Task: estimate the HSE06 on r²SCAN geometries result for an O atom (bonded to 1 In and 3 Zn; 2.82 Å from the defect) at an O vacancy holding two H (charge 0; as two H on metals; the missing O was bonded to 4 Zn; nearest metals Zn at 1.8 Å, Zn at 2.1 Å, Zn at 2.4 Å, Zn at 2.8 Å and Ga at 3.4 Å) in a-InGaZnO (In:Ga:Zn = 1:3:6) (remark: such values missed their lab check; a learned potential made the glass; the sign means little, as η is near 1).
Answer: electric quadrupole coupling constant C_Q of the O-17 nucleus -1.39 MHz

Task: estimate the RPBE on rescaled r²SCAN geometries result for the W_Cu–W_Cu defect pair in Cu (copper) (Fm-3m) (periodic simulation cell of 108 sites) (remark: not checked against measurements; the interaction reaches far, so further shells and periodic images may matter; only an order of magnitude, with no vibrational entropy).
Answer: log₁₀ K_pair at 100 °C (dilute-limit equilibrium ratio of pair concentration to the product of isolated-solute concentrations, all per host atom) 15.5 and log₁₀ K_pair at 400 °C (dilute-limit equilibrium ratio of pair concentration to the product of isolated-solute concentrations, all per host atom) 9.0